| Compound | System | Functional | Remark | Result |
|---|---|---|---|---|
| freestanding (111)-oriented ZrO₂ thin film 5 cation layers thick, cut from the ferroelectric orthorhombic Pca2_1 phase | P ∥ c, 1×2 cell, 1 O²⁻ moved (P− face → P+ face) per 92 Å² | r2SCAN+rVV10 | not checked against measurements | ⟨M–O⟩ bond length of 2-coordinated O at the positive polar (P⁺) termination 2.01 Å; average Bader charge of 2-fold coordinated O on the positive polar surface -1.27 e; ⟨M–O⟩ bond length of 3-coordinated O at the positive polar (P⁺) termination 2.16 Å; average Bader charge of 3-fold coordinated O on the positive polar surface -1.34 e; ⟨M–O⟩ bond length of 4-coordinated O at the positive polar (P⁺) termination 2.23 Å; average Bader charge of 4-fold coordinated O on the positive polar surface -1.36 e |
| freestanding (112)-oriented tetragonal Hf₀.₅Zr₀.₅O₂ (P42/nmc) thin film with a thickness of 8 cation layers | clean film at a biaxial strain of +1.5%, Hf planes alternating with Zr planes, indexed to a 3.6 × 3.6 × 5.2 Å bulk cell | r2SCAN+rVV10 | not checked against measurements; it may have no barrier to the lower form; only metastable | average metal–oxygen bond distance for surface O bonded to 2 cations 1.98 Å; mean Bader charge q_B of μ_2-O at the surface -1.25 e; average metal–oxygen bond distance for surface O bonded to 3 cations 2.14 Å; mean Bader charge q_B of μ_3-O at the surface -1.33 e |
| freestanding (011)-oriented HfO₂ thin film 8 cation layers thick, cut from the ferroelectric orthorhombic Pca2_1 phase | 1 by 2 cell, polar axis c, positive face takes up 3 OH⁻ and negative face an equal number of H⁺ per 74 Å² cell | r2SCAN+rVV10 | not checked against measurements; it may have no barrier to the lower form; only metastable | average M–O_2c bond length on the negative polar face 2.02 Å; average Bader charge of O bonded to 2 cations at the negative polar face -1.32 e; average M–O_3c bond length on the negative polar face 2.10 Å; average Bader charge of O bonded to 3 cations at the negative polar face -1.31 e; average bond length of OH coordinated to 1 cation on the negatively polarized surface 2.00 Å; mean net charge from Bader analysis of OH with 1 cation neighbour on the polarisation's negative face -0.67 e |